Compound, Symmetry, Functional, Remark, Formation energy [eV/atom]
TiIrCoSi, F-43m, SevenNet-0 (machine-learned potential), not the ground state, -0.78
RuNiCu2, "R3m, no. 160", SOGGA, doubtful: it includes the strain energy of another functional's geometry, 0.14
Mg3Rh2Zn4, "C2/m, no. 12", BLYP, doubtful: it includes the strain energy of another functional's geometry, -0.38
In2Au4BiSb, Amm2, DFT-HSE06, doubtful: it includes the strain energy of another functional's geometry, -0.10
K3H2F, "Immm, no. 71", DFT-PBEsol, -, -1.05
ordered In0.5Al0.5Se, "P-1, no. 2", WC, doubtful: it includes the strain energy of another functional's geometry, -0.68
Zn3S2Te, P63mc, MACE-MPA-0 (machine-learned potential), -, -0.64
Fr2NaFeCl6, "Fm-3m, no. 225", r2SCAN+rVV10, doubtful: it includes the strain energy of another functional's geometry, -1.88